Calculated properties

r²SCAN gives intermetallic UFeGa (P-62m, no. 189) an unscreened Drude plasma frequency ħω_p of 3.11 eV, a minimum unscreened plasma energy over polarizations of 2.74 eV, a lowest plasmon energy of 15.56 eV, a plasmonic quality factor −ε_1/ε_2 at 633 nm of 0.06, a solar absorptance of an opaque sample of 40 % and a visible light transmittance of a 10 nm film of 19 %.